Simulation summary

HSEsol run on Ti4AgZn, (110) film, about 8 Å thick finished: electronic DOS in a window of about ±0.2 eV centered on the Fermi energy = 0.828 states/eV per atom
DFT-PBEsol run on ThCo2P2 (100) (P4/nmm, tetragonal), slab thickness = 6.0 Å finished: surface energy per unit area = 1.80 J m⁻²